Simulation summary

Q: What does DFT (r2SCAN) give for monoclinic Mg8Pd2Al (C2/m)?
A: The absorption cross section per unit volume of a small sphere in water from 400 to 700 nm is 10 μm²/μm³ and the absorption cross section per unit volume of a small sphere in water from 700 to 1350 nm is 1.9 μm²/μm³.

Task: estimate the DFT (r2SCAN) result for orthorhombic IrPtZn6 (Fmmm).
Answer: absorption cross section per unit volume of a small sphere in water from 400 to 700 nm 16 μm²/μm³ and absorption cross section per unit volume of a small sphere in water from 700 to 1350 nm 4.2 μm²/μm³

Task: estimate the DFT (r2SCAN) result for tetragonal Cu4Au3Ge (P4/mmm).
Answer: absorption cross section per unit volume of a small sphere in water from 400 to 700 nm 21 μm²/μm³ and absorption cross section per unit volume of a small sphere in water from 700 to 1350 nm 2.0 μm²/μm³

Task: estimate the DFT (r2SCAN) result for tetragonal YThPt6 (P4/mmm).
Answer: absorption cross section per unit volume of a small sphere in water from 400 to 700 nm 7.7 μm²/μm³ and absorption cross section per unit volume of a small sphere in water from 700 to 1350 nm 2.3 μm²/μm³

Task: estimate the DFT (r2SCAN) result for cubic HfNbMoAl (F-43m).
Answer: absorption cross section per unit volume of a small sphere in water from 400 to 700 nm 10 μm²/μm³ and absorption cross section per unit volume of a small sphere in water from 700 to 1350 nm 4.0 μm²/μm³

Q: What does DFT (r2SCAN) give for tetragonal VZn (P4/mmm)?
A: The absorption cross section per unit volume of a small sphere in water from 400 to 700 nm is 7.5 μm²/μm³ and the absorption cross section per unit volume of a small sphere in water from 700 to 1350 nm is 5.0 μm²/μm³.

Q: What does DFT (r2SCAN) give for hexagonal Ba3Zn5 (P6_3/mmc)?
A: The absorption cross section per unit volume of a small sphere in water from 400 to 700 nm is 24 μm²/μm³ and the absorption cross section per unit volume of a small sphere in water from 700 to 1350 nm is 5.0 μm²/μm³.

Task: estimate the DFT (r2SCAN) result for YSc2MgCu4 (R-3m).
Answer: absorption cross section per unit volume of a small sphere in water from 400 to 700 nm 27 μm²/μm³ and absorption cross section per unit volume of a small sphere in water from 700 to 1350 nm 6.0 μm²/μm³

Task: estimate the DFT (r2SCAN) result for orthorhombic ruthenium monoboride (RuB) (Immm).
Answer: absorption cross section per unit volume of a small sphere in water from 400 to 700 nm 14 μm²/μm³ and absorption cross section per unit volume of a small sphere in water from 700 to 1350 nm 6.5 μm²/μm³

Q: What does DFT (r2SCAN) give for hexagonal SrPd6Sb4 (P-6m2)?
A: The absorption cross section per unit volume of a small sphere in water from 400 to 700 nm is 24 μm²/μm³ and the absorption cross section per unit volume of a small sphere in water from 700 to 1350 nm is 5.9 μm²/μm³.

Task: estimate the DFT (r2SCAN) result for orthorhombic Hf2TaCo2 (Immm).
Answer: absorption cross section per unit volume of a small sphere in water from 400 to 700 nm 13 μm²/μm³ and absorption cross section per unit volume of a small sphere in water from 700 to 1350 nm 3.9 μm²/μm³

Task: estimate the DFT (r2SCAN) result for cubic Nb6SnBi (Pm-3).
Answer: absorption cross section per unit volume of a small sphere in water from 400 to 700 nm 10 μm²/μm³ and absorption cross section per unit volume of a small sphere in water from 700 to 1350 nm 3.7 μm²/μm³

Q: What does DFT (r2SCAN) give for tetragonal Nb8Zn (I4/mmm)?
A: The absorption cross section per unit volume of a small sphere in water from 400 to 700 nm is 13 μm²/μm³ and the absorption cross section per unit volume of a small sphere in water from 700 to 1350 nm is 3.1 μm²/μm³.

Q: What does DFT (r2SCAN) give for Ti3AlC2 (P63/mmc)?
A: The absorption cross section per unit volume of a small sphere in water from 400 to 700 nm is 12 μm²/μm³ and the absorption cross section per unit volume of a small sphere in water from 700 to 1350 nm is 6.1 μm²/μm³.

Task: estimate the r²SCAN+rVV10 result for tetragonal LaBi2Cu2O4Se2 (I4/mmm).
Answer: absorption cross section per unit volume of a small sphere in water from 400 to 700 nm 5.9 μm²/μm³ and absorption cross section per unit volume of a small sphere in water from 700 to 1350 nm 4.3 μm²/μm³

Task: estimate the DFT (r2SCAN) result for tetragonal La3In4Si (I4/mcm).
Answer: absorption cross section per unit volume of a small sphere in water from 400 to 700 nm 19 μm²/μm³ and absorption cross section per unit volume of a small sphere in water from 700 to 1350 nm 6.4 μm²/μm³

Task: estimate the DFT (r2SCAN) result for NiAs-type beryllium telluride.
Answer: absorption cross section per unit volume of a small sphere in water from 400 to 700 nm 6.6 μm²/μm³ and absorption cross section per unit volume of a small sphere in water from 700 to 1350 nm 0.34 μm²/μm³

Q: What does DFT (r2SCAN) give for Ca3Au4Si2 (C2/m)?
A: The absorption cross section per unit volume of a small sphere in water from 400 to 700 nm is 29 μm²/μm³ and the absorption cross section per unit volume of a small sphere in water from 700 to 1350 nm is 5.1 μm²/μm³.

Task: estimate the DFT (r2SCAN) result for monoclinic Sc2Pd2Ga3 (C2/m).
Answer: absorption cross section per unit volume of a small sphere in water from 400 to 700 nm 21 μm²/μm³ and absorption cross section per unit volume of a small sphere in water from 700 to 1350 nm 5.1 μm²/μm³

Q: What does DFT (r2SCAN) give for tetragonal Pt5Ge2 (P4/mmm)?
A: The absorption cross section per unit volume of a small sphere in water from 400 to 700 nm is 9.4 μm²/μm³ and the absorption cross section per unit volume of a small sphere in water from 700 to 1350 nm is 1.7 μm²/μm³.

Task: estimate the DFT (r2SCAN) result for hexagonal LiAcSi (P6_3/mmc).
Answer: absorption cross section per unit volume of a small sphere in water from 400 to 700 nm 16 μm²/μm³ and absorption cross section per unit volume of a small sphere in water from 700 to 1350 nm 4.6 μm²/μm³

Q: What does DFT (r2SCAN) give for LiVTe2 (C2/m)?
A: The absorption cross section per unit volume of a small sphere in water from 400 to 700 nm is 9.9 μm²/μm³ and the absorption cross section per unit volume of a small sphere in water from 700 to 1350 nm is 4.9 μm²/μm³.

Q: What does DFT (r2SCAN) give for Mg2Ag9Sn (P4/mmm)?
A: The absorption cross section per unit volume of a small sphere in water from 400 to 700 nm is 23 μm²/μm³ and the absorption cross section per unit volume of a small sphere in water from 700 to 1350 nm is 1.6 μm²/μm³.

Task: estimate the DFT (r2SCAN) result for orthorhombic Y3Ag4Al4 (Immm).
Answer: absorption cross section per unit volume of a small sphere in water from 400 to 700 nm 24 μm²/μm³ and absorption cross section per unit volume of a small sphere in water from 700 to 1350 nm 6.1 μm²/μm³

Task: estimate the r²SCAN+rVV10 result for Sr2PtSb2 (C2/m).
Answer: absorption cross section per unit volume of a small sphere in water from 400 to 700 nm 17 μm²/μm³ and absorption cross section per unit volume of a small sphere in water from 700 to 1350 nm 6.8 μm²/μm³

Task: estimate the DFT (r2SCAN) result for monoclinic Sr2Ni2Ir (C2/c).
Answer: absorption cross section per unit volume of a small sphere in water from 400 to 700 nm 19 μm²/μm³ and absorption cross section per unit volume of a small sphere in water from 700 to 1350 nm 6.6 μm²/μm³

Task: estimate the DFT (r2SCAN) result for La2Ni4GeSi3 (P-4m2).
Answer: absorption cross section per unit volume of a small sphere in water from 400 to 700 nm 19 μm²/μm³ and absorption cross section per unit volume of a small sphere in water from 700 to 1350 nm 7.9 μm²/μm³

Task: estimate the DFT (r2SCAN) result for orthorhombic Li6CdTl5 (Immm).
Answer: absorption cross section per unit volume of a small sphere in water from 400 to 700 nm 9.6 μm²/μm³ and absorption cross section per unit volume of a small sphere in water from 700 to 1350 nm 1.3 μm²/μm³

Task: estimate the DFT (r2SCAN) result for CaGa2Al (Pnma).
Answer: absorption cross section per unit volume of a small sphere in water from 400 to 700 nm 9.8 μm²/μm³ and absorption cross section per unit volume of a small sphere in water from 700 to 1350 nm 4.8 μm²/μm³

Q: What does DFT (r2SCAN) give for Mg8In2Ga (C2/m)?
A: The absorption cross section per unit volume of a small sphere in water from 400 to 700 nm is 5.7 μm²/μm³ and the absorption cross section per unit volume of a small sphere in water from 700 to 1350 nm is 1.5 μm²/μm³.

Task: estimate the DFT (r2SCAN) result for cubic V6RuGe (Pm-3).
Answer: absorption cross section per unit volume of a small sphere in water from 400 to 700 nm 11 μm²/μm³ and absorption cross section per unit volume of a small sphere in water from 700 to 1350 nm 2.7 μm²/μm³

Task: estimate the DFT (r2SCAN) result for monoclinic RhBiAs (P2_1/c).
Answer: absorption cross section per unit volume of a small sphere in water from 400 to 700 nm 7.8 μm²/μm³ and absorption cross section per unit volume of a small sphere in water from 700 to 1350 nm 2.8 μm²/μm³